Calculated properties

Formula & Symmetry & System & Method & Remark & Highest zone-center phonon [cm⁻¹] \\
\hline
monoclinic ordered W$_{0.75}$Mo$_{0.25}$Si$_{2}$ & No. 10 & - & PET-OMAD-S (machine-learned potential) & without LO-TO splitting & 422 \\
trigonal In$_{3}$GaAl$_{2}$P$_{6}$ & No. 156 & - & DFT-PBEsol & without LO-TO splitting & 445 \\
WS$_{2}$ & - & sheet, both in-plane lattice constants changed by +3% & Stillinger-Weber (force field) & without LO-TO splitting & 487 \\
CsZnBr3 & P63/mmc & - & PET-OMat-S (machine-learned potential) & without LO-TO splitting & 181 \\